DFT results

Crystal & Symmetry & Case & Method & Remark & Vibrational frequency below which modes carry 50% of the phonon heat flux [THz] & Phonon mean free path Λ corresponding to a normalized cumulative thermal conductivity of 50% [nm] \\
\hline
c-diindium trioxide & - & Pt-on-In substitution, S6-symmetric In site, charge +2, 1 unpaired electron, no free-carrier scattering, 1e20 defects/cm³, 300 K, relaxation-time approximation & HSE06 (partly with r²SCAN force constants) + T-matrix and Boltzmann transport & the same calculation in r2SCAN missed its lab check on dopants that give free carriers; the defect's scattering is probably a little low; leaves out scattering by the defect's spin or reorientation & 1.4 & 120 \\
zinc-blende boron nitride & - & Zn interstitial, neutral, 1e20 defects/cm³, 300 K, relaxation-time approximation & PBEsol (partly with r²SCAN force constants) + T-matrix and Boltzmann transport & the same calculation in r2SCAN missed its lab check; from a small supercell, whose images affect the defect strongly & 11 & 59 \\
cubic carbon & No. 227 & Mg interstitial, charge -2, no free-carrier scattering, 1e20 defects/cm³, 300 K, relaxation-time approximation & HSE06 (partly with r²SCAN force constants) + T-matrix and Boltzmann transport & the same calculation in r2SCAN missed its lab check on dopants that give free carriers; from a small supercell, whose images affect the defect strongly & 3.5 & 3100 \\
zinc-blende AlAs & F-43m & interstitial P, charge -1, no free-carrier scattering, 1e20 defects/cm³, 300 K, relaxation-time approximation & HSE06 (partly with r²SCAN force constants) + T-matrix and Boltzmann transport & the same calculation in r2SCAN missed its lab check on dopants that give free carriers; the defect's scattering is probably a little low; from a small supercell, whose images affect the defect strongly & 1.6 & 140 \\
wurtzite gallium mononitride & - & Ni interstitial, neutral, 1e20 defects/cm³, 300 K, relaxation-time approximation & PBEsol (partly with r²SCAN force constants) + T-matrix and Boltzmann transport & the same calculation in r2SCAN missed its lab check; rough, as an atom is too loosely held to be harmonic & 3.7 & 110 \\